First-principles data

HSEsol run on MgCu5 in C2/m, (100) surface, 11.6 Å film finished: density of electronic states g(E) within roughly 0.2 eV on either side of the Fermi level = 0.285 states/eV per atom
PBEsol run on Sn2Cd2PbSeTe4 in Cmmm, orthorhombic finished: volume per atom = 29.1 Å3/atom
r²SCAN run on WRu5Si4 in P4/mmm, tetragonal, neutral vacancy on the Ru sublattice (8-fold site), 40 atoms/cell finished: mean radial shift ⟨Δr⟩ of the defect's first neighbours (negative if inward) = -0.030 Å, maximum host-atom displacement = 0.037 Å
HSE06 run on RhCo2Al3 in P4/mmm, tetragonal, neutral vacancy on the Rh sublattice, 24 atoms/cell finished: density of electronic states g(E) within roughly 0.4 eV on either side of the Fermi level = 0.265 states/eV per atom, DOS spin polarization near EF = 6.76 %, total spin moment per cell = 5.248 μB, largest on-site spin moment = 1.161 μB
HSE06 run on HfSnO4 in Pmmm finished: computed widest gap in the density of states around EF = 3.756 eV, computed HOMO-LUMO gap = 3.756 eV
PET-OMat-S (machine-learned potential) run on Y3Au2Ge4 in C2/m, monoclinic finished: lowest optical-branch frequency at the BZ center (negative for an imaginary mode) = 49.56 cm⁻¹
r²SCAN run on Rh3NiB2 in C2/m, monoclinic, (100) facet, 5.5-Å-thick slab finished: avg. NN distance rNN = 2.090 Å, distance between the top and bottom atomic planes of the slab = 4.109 Å, minimum interatomic distance = 2.066 Å
mBEEF run on MgLa2Ge2 in P4/mbm, tetragonal, neutral vacancy on the Ge sublattice, 30 atoms/cell finished: density of electronic states g(E) within roughly 0.4 eV on either side of the Fermi level = 0.418 states/eV per atom
r²SCAN run on CaCuZnAl in R3m, neutral Zn vacancy, 32-atom cell finished: density of electronic states g(E) within roughly 0.4 eV on either side of the Fermi level = 0.391 states/eV per atom
PBEsol run on palladium(II) sulfide in P-3m1, trigonal, Cl substituting for S, biaxial ε∥ = +2% on (0001), doping level 1/18 finished: energy of substitution = 0.22 eV
PBEsol+SOC run on Ba6Ni5O15 in R32, rhombohedral, Al substituting for Ni (site 3 of 3), 1/5 substitution finished: total spin moment per cell = 2.996 μB, largest on-site spin moment = 1.704 μB, maximum on-site orbital magnetic moment (absolute value) = 0.791 μB
HSE06 run on Mg2AgF5 in Cmcm, orthorhombic, Cl substituting for F (site 3 of 3), 1/30 substitution finished: lattice constant a = 3.895 Å, lattice parameter b = 10.38 Å, lattice constant c = 10.28 Å, mean distance between the dopant and its 2 nearest neighbours = 2.443 Å, lattice volume change on a per-atom basis = 2.340 %
r²SCAN run on CdMg4ZnO6 in Cm, monoclinic finished: mean Zn–neighbor distance (4 nearest neighbors) = 2.013 Å, mean Mg–neighbor distance (4 nearest neighbors) = 1.976 Å
HSE06 run on InGa3Al3N7 in R3m, rhombohedral, neutral vacancy on the Ga sublattice (site 1 of 3), 42 atoms/cell finished: computed widest gap in the density of states around EF = 1.050 eV, computed HOMO-LUMO gap = 0.511 eV, total spin moment per cell = 3 μB, largest on-site spin moment = 0.626 μB
BEEF-vdW run on VRuCoPt in Pmmm, orthorhombic, neutral Pt antisite on the vanadium site, 32 atoms/cell finished: density of electronic states g(E) within roughly 0.4 eV on either side of the Fermi level = 0.997 states/eV per atom
HSE06 run on Hg2Zn5Se7 in Imm2, orthorhombic, neutral vacancy on the Se sublattice (site 3 of 4), 28 atoms/cell finished: mean radial shift ⟨Δr⟩ of the defect's first neighbours (negative if inward) = -0.129 Å, maximum host-atom displacement = 1.135 Å